Computed values

With RPBE//rev-vdW-DF2, we obtain for the reaction BH2OC(CH3)(CHC(CH3)(O))* → acac* + BH2* on Mo(321) (acac: acetylacetonate) (remark: a lower, chelated state may have been missed) an activation energy from the adsorbed reactant of 0.50 eV. With ωB97X-D3(BJ), we obtain for the exit-channel complex of the gas-phase MoBr$_{4}$ + SiH$_{2}$I$_{2}$ → MoBr$_{3}$I + SiH$_{2}$BrI ligand exchange (triplet) a Mo–Br distance (bond broken in the reaction) of 2.79 Å, a Mo-Br Mayer bond order (bond broken by the reaction) of 0.38, a Si–I distance (bond broken in the reaction) of 3.84 Å, a Si-I Mayer bond order (bond broken by the reaction) of 0.00, a molybdenum–iodine distance for the bond that the reaction forms of 2.56 Å and a MBO(Mo–I) for the bond formed during the reaction of 1.22. Calculations on the gas-phase dissociation Se(NEt2)(OH)⁻ → Se(OH)⁻ + NEt2 with ωB97M-V//ωB97X-D3(BJ) (remark: not checked against measurements) yield a dissociation energy (T = 0 K) of 0.71 eV. With r²SCAN, we obtain for the tetragonal polymorph of HfO$_{2}$ (P42/nmc) with 3.12% of its cation sites taken by Ba and 6.25% by Ta (stress-free, one quasi-random Hf29Ta2BaO64 cell) (remark: not checked against measurements; the tetragonal cell is distorted, and is tetragonal only on average) an average high-frequency dielectric constant ε$_{∞}$ of 4.79. With DD-PBE0 on HSE06 geometries, we obtain for Au$_{\mathrm{Zr}}$ in baddeleyite (zirconia) (charge +2, spin 1/2, about C1 symmetry, nucleus: Zr with 7 O at 2.03 to 2.28 Å, 2.17 Å from the atom with the most spin) (remark: the isotropic part is numerically unsure by about 3 MHz; the isotropic part lacks core polarization) a ⁹¹Zr Fermi contact term A$_{iso}$ of 10.9 MHz. With DFT-LDA, we obtain for HfO$_{2}$:Ti (6.25 cat%) in the monoclinic P21/c phase (clamped to the polar phase's (111) plane at -2% biaxial strain, in its own lowest orientation, one quasi-random Hf30Ti2O64 cell) (remark: not checked against measurements; the monoclinic phase is strongly distorted) an energy relative to the polar o-phase (Pca2_1) film of 9.8 meV per formula unit. Calculations on a C atom (in a molecule with no bond to the surface; bonded to 3 H and C) of intact adsorbed EtCOOH on hydroxylated (0001) surface of α-Al$_{2}$O$_{3}$ with a bridging OH density of 15.3 nm⁻² (coverage 0.73 per nm²) with r²SCAN+rVV10 yield a d(C–H) of 1.09 Å, a carbon–carbon bond length of 1.52 Å and a perpendicular height above the outermost heavy atom of the adsorbate-free substrate of 5.3 Å. Calculations on Al(CH3)2 adsorbed on Al-terminated θ-CuAl2(001) precovered with 2.2 Me-amd per nm² (1.83 nm² cell, Me-amd: N,N'-dimethylacetamidinate) with rev-vdW-DF2 (remark: this method missed its lab check on clean surfaces; the layer has a lower arrangement that the search missed; the clean surface's cell may differ in width) yield a shift in adsorption energy vs. the clean surface (positive if weaker) of -0.24 eV. With HSE, we obtain for a near-interface Ge vacancy in GeO$_{2}$/Ge(001) (5.1 Å into the Ge from interface 1, at a site bonded to 4 Ge, Fermi level at the VBM of Ge, against Ge) (remark: one site in one model; not converged with the cell's size; not checked against measurements) a formation energy of the +1 charge state of 3.20 eV, a formation energy of the 0 charge state of 2.81 eV, a formation energy of the -1 charge state of 2.96 eV, a formation energy of the -2 charge state of 3.19 eV and a formation energy of the -3 charge state of 3.98 eV. With rev-vdW-DF2, we obtain for the reaction SiBr3N(CH3)2* → SiBr2N(CH3)2* + Br* on Si-terminated Mo5Si3(110) a d$_{TS}$(Si-Br), breaking bond of 2.39 Å, a magnitude of the imaginary frequency at the transition state in the rigid-slab approximation of 70 1/cm, a total net Bader charge of the adsorbed species in the TS geometry of -0.15 e and a ΔE$_{ZPE}$‡ for the forward reaction of -0.02 eV. With HSE, we obtain for In$_{\mathrm{P}}$ in zinc-blende indium phosphide (charge +2, spin 1, about C3v symmetry, nucleus: In with 3 P at 2.52 to 2.55 Å and 1 In at 2.85 Å, 2.85 Å from the atom with the most spin, mean of 3 alike) (remark: the ground state is unsure; the isotropic part lacks core polarization) a smallest-magnitude principal value of the ¹¹⁵In hyperfine tensor of 14.2 MHz, an intermediate-magnitude principal value of the ¹¹⁵In hyperfine tensor of 14.5 MHz and an A(¹¹⁵In) principal value (largest in magnitude) of 150 MHz. With r²SCAN+rVV10, we obtain for the etch step CHF3(g) → CHF2 (on 1 Ni) + F (on 3 Ni) (CHF3 breaking its C-F bond) on bare Ni(111) (0.83 nm² cell) a change in zero-point energy from the adsorbed state to the transition state of -0.12 eV, a zero-point correction to the apparent activation barrier, measured from the separated reactants of -0.11 eV, a zero-point vibrational energy correction to the adsorption energy before reaction of 0.01 eV and a ZPE(product) − ZPE(separated reactants) of -0.07 eV. With LAK on r²SCAN geometries, we obtain for an In atom (neighbours O at 2.07, 2.09, 2.09, 2.13 and 2.27 Å; nearest metal Zn at 3.03 Å; 2.8 Å from the defect) at interstitial H (charge +1; as a hydroxyl; nearest metals Zn at 2.4 Å, Zn at 2.5 Å, Zn at 2.7 Å, In at 2.8 Å and Zn at 3.0 Å) in amorphous indium zinc oxide with an atomic In:Zn ratio of 1:3 (remark: such values missed their lab check, which had only other elements; a learned potential made the glass) a ¹¹⁵In NMR quadrupolar coupling parameter C_Q of 291 MHz and an electric field gradient asymmetry parameter of 0.36. With rev-vdW-DF2, we obtain for atomic O on Ni–Si-terminated NiSi(111) in the presence of 8.6 adsorbed CO per nm² (1.16 nm² cell) (remark: the surface itself rearranges; the layer rearranges into a higher form than its reference, and a lower one may exist) a net QTAIM charge on the adsorbate of -1.61 e, a Δφ on adsorption of 0.06 eV and a top harmonic vibrational frequency of the adsorbed species of 629 1/cm. With rev-vdW-DF2, we obtain for CH$_{4}$/Mo$_{3}$Si(110) (Si termination, CH$_{3}$ precoverage 7.4 nm⁻²) (1.35 nm² cell) (remark: the layer has a lower arrangement that the search missed) an intramolecular C–H bond length of the adsorbed species of 1.10 Å. Calculations on Cu$_{\mathrm{Al}}$ in AuAl$_{2}$ (purple plague) [Fm$\bar{3}$m, cubic] (rich limits set by the pure elements or spontaneous vacancies, ignoring other compounds) with RPBE on r²SCAN geometries (remark: not checked against measurements) yield a Cu impurity formation energy in the Au-rich limit, referenced to bulk Cu of 0.13 eV and a Cu impurity formation energy in the Al-rich limit, referenced to bulk Cu of 0.76 eV. Calculations on the metal atom (of those within 4 Å) whose 1s level changes most at an O vacancy (charge +2) in amorphous InGaZnO_x (In/Ga/Zn molar ratio 4/1/1) with r²SCAN ΔSCF (remark: not checked against measurements; a learned potential made the glass; without the cell's charged background, about 0.2 eV higher per unit of positive charge; some sites include a lasting rearrangement of the glass) yield a Zn 2p binding energy minus its mean value in the defect-free film (averaged over 7 Zn sites) of 0.23 eV, a minimum Zn 2p core-level binding-energy shift over 7 Zn sites (relative to the Zn mean in the defect-free film) of -0.08 eV and a Zn 2p core-level binding energy shift relative to the Zn average in the defect-free film (maximum over 7 sites where the atom is Zn) of 0.59 eV. With rev-vdW-DF2, we obtain for adsorbed Si$_{2}$H$_{6}$ on bare Cu(100) (coverage 0.99 per nm², intact) (remark: at best metastable, as a reacted form is lower in r2SCAN+rVV10) a shortest adsorbate–surface Si–Cu distance of 2.36 Å. With RPBE-D3//r²SCAN+rVV10, we obtain for CO adsorbed on GaN(10-10), with one F on each top Ga and one H on each top N (coverage 1.01 per nm², intact) (remark: not checked against measurements) an energy of adsorption, negative when adsorption is favorable of -0.26 eV. With HSE06 at r²SCAN's lattice, we obtain for S$_{\mathrm{Si}}$ in c-silicon (charge +2, Td symmetry, atom: the defect's S, with 4 Si as neighbours) a highest single-atom vibrational wavenumber in a 64-site cell with one k-point and all other atoms frozen of 250 1/cm. Calculations on a Ga atom (bonded to 4 O; 3.13 Å from the defect) at an O vacancy holding two H (charge 0; as two H on metals; the missing O was bonded to 3 Ga and 1 Zn; nearest metals Ga at 1.7 Å, Ga at 2.0 Å, Ga at 2.4 Å, Zn at 2.7 Å and Ga at 3.5 Å) in amorphous InGaZnO_x (In/Ga/Zn molar ratio 1/4/1) with HSE06 on r²SCAN geometries (remark: such values missed their lab check; a learned potential made the glass) yield a ⁷¹Ga C_Q of 9.2 MHz. With HISS, we obtain for a near-interface Ge vacancy in SiO$_{2}$/Ge(001) (0.8 Å into the Ge from interface 1, at a site bonded to 2 Ge + 2 O, Fermi level at the VBM of Ge, against Ge) (remark: one site in one model; the defect moves or rebonds away from this site; not converged with the cell's size; not checked against measurements) a formation energy of the -3 charge state of 5.07 eV. Calculations on an ordered monolayer of the phosphonic acid C2H7O3P (R-PO(OH)2 → RPO3H* + ½ H2, R = ethyl) on uncoated RuAl(110) substrate (3.19 molecules per nm², 2 per cell) with rev-vdW-DF2 (remark: this kind of calculation missed its lab check; r2SCAN+rVV10's magnetism here may be an artefact; such changes were mostly too negative) yield a work function change upon coating of -1.50 eV. With r²SCAN, we obtain for an In atom (bonded to 5 O; 3.57 Å from the defect) at an O vacancy with one H 2.2 Å away (charge -1; as H on metal; the missing O was bonded to 1 Ga and 2 Zn; the metals nearest to the vacant site are In at 1.6 Å, In at 1.8 Å, Ga at 2.5 Å, Zn at 2.6 Å and Zn at 3.2 Å) in amorphous InGaZnO_x (In/Ga/Zn molar ratio 2/1/3) (remark: not checked against measurements; a learned potential made the glass; the structure isn't a minimum in HSE06; metals trap two of the electrons, and in HSE06 such forms are almost never as stable as charge +1; includes a lasting rearrangement of the glass; without the cell's charged background, about 0.2 eV higher per unit of positive charge; with the core hole its sign may differ) an initial-state In 1s core-level binding energy shift relative to the In average in the defect-free film of 0.10 eV and an initial-state In 1s core-level binding energy shift relative to the same atom in the defect-free structure of 0.16 eV.